With PET-MAD-S 1.6 (machine-learned potential), we obtain for ordered Ga₀.₇₅Al₀.₂₅As (space group P4̄m2, tetragonal) a bulk modulus of 65 GPa.
Calculations on CuCd₃Zn₂O₆ (space group P3m1, trigonal) with MACE-MPA-0 (machine-learned potential) yield a bulk modulus of 103 GPa.
With MACE-MPA-0 (machine-learned potential), we obtain for trigonal Te (space group P3₁21, trigonal) (remark: doubtful: it relaxed to a cell whose proportions differ from the given one's by over 8%) a bulk modulus of 42 GPa. Measurements on it find a bulk modulus of 23 GPa (298 K).
With DFT-PBE, we obtain for face-centered cubic Cu a bulk modulus of 139 GPa. Measurements on it find a bulk modulus of 142 GPa (fcc).